{"formula": "KCmO2", "sg": "R-3m, no. 166", "xc": "r2SCAN shifted to the HSE06 gap", "refractive index at long wavelengths": 1.93, "electronic permittivity": 3.74, "refractive index at 589 nm": 1.98, "birefringence at long wavelengths": 0.119, "birefringence at 589 nm": 0.135, "Abbe number": 28}